Crystal & Space group & Theory & Mg–Pd nearest-neighbor distance [angstrom] & Ca–Pd nearest-neighbor distance [angstrom] \\
\hline
CaMgPd & Pnma & r²SCAN & 2.75 & 3.10 \\